Calculated properties

crystal	symmetry	theory	remark	energy of mixing from FeN2 and FeS2 in the Pnnm structure [meV/atom]
Fe2S3N	Pm	MS1	doubtful: it includes the strain energy of another functional's geometry	182.3